r2SCAN meta-GGA run on CuInP₂S₆-type CuGaP₂Se₆ monolayer, polarization up, relaxed from polar initial positions (remark: the same calculation in r2SCAN+rVV10 missed its lab check; another form is lower than the polar one) finished: out-of-plane displacement of the mobile cation from the layer midplane, positive upward = 1.316 Å